Simulation summary

formula & method & minimum adsorbate–surface Al–Ru distance [Å] & minimum adsorbate–surface H–Ru distance [Å] & maximum Al-H bond length within the adsorbate [Å] \\
\hline
AlH$_{2}$/Ru(0001) adsorption system & rev-vdW-DF2 & 2.51 & 1.68 & 1.93 \\